Simulation summary

At the PET-OMat-S (machine-learned potential) level, Pt6SiGe2 (No. 174) (remark: doubtful: the cell and its end members may not have kept one structure) shows an energy of mixing from Pt2Si and Pt2Ge in the P-62m structure of 4.583 meV/atom.